PBEsol run on SnSi₁₁ in P4̄m2, #115, (001) plane strained biaxially by +3%, remaining dimensions unchanged finished: calculated E_gap = 0.19 eV